## amorphous Al0.69Nb0.17Sc0.14Ox
r2SCAN with HSE06's shift results
remark: a learned potential made the glass
computed E_g (Tauc): 4.44 eV
index of refraction at 633 nm: 1.889

## amorphous As25Se75
r2SCAN with HSE06's shift results
remark: a learned potential made the glass; this method failed a lab check: Tauc gap, between like materials
computed E_g (Tauc): 1.57 eV

## amorphous Zr0.58Ba0.25Nb0.17Ox
r2SCAN with HSE06's shift results
remark: a learned potential made the glass
computed E_g (Tauc): 4.85 eV
index of refraction at 633 nm: 2.040

## amorphous Hf0.35Zr0.29Al0.2Y0.16Ox
r2SCAN with HSE06's shift results
remark: a learned potential made the glass
computed E_g (Tauc): 5.47 eV
index of refraction at 633 nm: 2.014